Crystal, Symmetry, Case, measured, Functional, Remark, Result
Hg4SSe3, Pm, -, -, PET-MAD-S 1.6+D3(BJ) (machine-learned potential), -, bulk modulus 51 GPa
GaAlAs2, P3m1, at 1.5 GPa, -, DFT (PBE), -, change in volume -2.205 %
MnNi2Pt, Pmmm, -, -, DFT (PBE), -, magnetic moment 1.25 μB/atom
Br2OSr2, Cmmm, -, -, SevenNet-0 (machine-learned potential), without LO-TO splitting, highest zone-center phonon 363 cm-1
BGa2N4Y, Cm, -, -, DFT (PBEsol), -, hole mass (harmonic mean over directions) 1.408 m_e
Al2InN8Sc5, I-4m2, -, -, DFT (r2SCAN), -, hole mass (harmonic mean over directions) 2.269 m_e
MnNiAg2, P4/mmm, on the lattice of MnNiZn2, -, r²SCAN+rVV10, -, density of states within about 0.2 eV of the Fermi level 0.368 states/eV per atom; mean Fermi velocity 6.283 10⁵ m/s; spin polarisation near the Fermi level -25.02 %; largest spin moment on one atom 3.694 μB
CdNSbSi, P3m1, -, -, DFT (PBE), without LO-TO splitting, highest zone-center phonon 836 cm-1
Al2NbS8Ta, C2, (001) in-plane biaxial strain of +3%, -, DFT (PBEsol), -, lattice constant a 7.938 Å; lattice constant b 10.23 Å; lattice constant c 7.577 Å; density 3.152 g/cm³; mean distance to the nearest neighbour 2.271 Å; shortest distance from Nb to its first shell of neighbours 2.280 Å
Mg10GeBi, C2, at 3 GPa, -, DFT (PBE), -, longest distance from Ge to its first shell of neighbours 3.159 Å; change in volume -6.426 %
wurtzite AlAs, P63mc, on the lattice of GaAs, "unstrained AlAs (zincblende, F-43m): bulk modulus 77 GPa", GFN1-xTB (tight binding), -, bulk modulus 33 GPa
Co3La2, Cmce, (001) in-plane biaxial strain of -1%, -, DFT (PBE), -, longest distance from Co to its first shell of neighbours 2.467 Å; strain normal to the (001) plane 1.643 %
Ag9Sn5, P3m1, -, -, DFT (PBEsol), -, calculated band gap 0.00 eV
Co4ScTi, F-43m, -, -, SevenNet-0 (machine-learned potential), -, shear modulus (Hill average) 43.28 GPa; Young's modulus (Hill average) 119.2 GPa; elastic constant C11 200.1 GPa; elastic constant C12 143.5 GPa; elastic constant C44 57.54 GPa
Hf3O8Sn, P-4m2, -, -, HSE06@PBE, -, calculated band gap 4.18 eV
SiTi, Cmmm, "[001] axis strained by +1.5%, remaining dimensions unchanged", -, DFT (PBE), -, lowest optical phonon at the zone centre (negative if imaginary) 114.2 cm⁻¹
AsP4, I4/mmm, -, -, MACE-MPA-0 (machine-learned potential), -, volume 17.7 Å³/atom
HgS2Zn, Cm, -, -, DFT (r2SCAN), -, hole mass (harmonic mean over directions) 0.322 m_e
double perovskite Gd2IrO6Zn, -, -, -, PBE+U, -, largest spin moment on one atom 6.840 μB
HgMn5Se2Te4, P3m1, -, -, DFT (PBEsol), -, formation energy 0.03 eV/atom
Al4SSeTe2, P3m1, -, -, PBE+D3(BJ), -, volume 26.5 Å³/atom
Ta3Mo3N4, P4mm, +0.5% uniaxial strain along [110], -, DFT (r2SCAN), -, volume 11.6 Å³/atom
Al4Ni3Pt, Cmmm, shear strain of +3% between the [001] and [010] directions, -, DFT (PBEsol), -, density of states within about 0.2 eV of the Fermi level 0.371 states/eV per atom; energy relative to the unstrained cell 3.996 meV/atom; shear stress 3.436 GPa
Rb2TeO3, C2/m, "+2% biaxial strain in the (010) plane, other dimensions held", -, PET-OMAD-S (machine-learned potential), -, "energy relative to the unstrained cell 2.448 meV/atom; mean in-plane stress, positive in tension 0.737 GPa"
CaCd4HfSb4, P2/m, -, -, DFT (PBEsol), -, density 7.328 g/cm³; mean distance to the nearest neighbour 2.921 Å; lattice constant a 6.977 Å; lattice constant b 5.043 Å; lattice constant c 7.446 Å; β of the conventional cell 92.08 °
SbTm, P63/mmc, -, -, DFT (PBEsol), -, mean Fermi velocity 0.680 10⁵ m/s; spin polarisation near the Fermi level -86.04 %; largest spin moment on one atom 1.440 μB
CrI6Ti, R3, -, -, rVV10, -, largest spin moment on one atom 3.058 μB
Al2GaO6Sc, R3, -, -, MACE-MPA-0 (machine-learned potential), without LO-TO splitting, highest zone-center phonon 674 cm-1
C4Si3Zr, P3m1, -, -, MACE-MPA-0 (machine-learned potential), -, volume 11.9 Å³/atom
CuPt-type AsGa2Sb, -, at the lattice parameters of Al2AsSb, -, DFT (PBEsol), doubtful, density of states within about 0.2 eV of the Fermi level 0.027 states/eV per atom
Al2In2P3Sb, Pm, -, -, WC, doubtful: it includes the strain energy of another functional's geometry, formation energy -0.25 eV/atom
NaO5PV, C2/c, treated as non-magnetic, -, LDA+U, -, calculated band gap 0.00 eV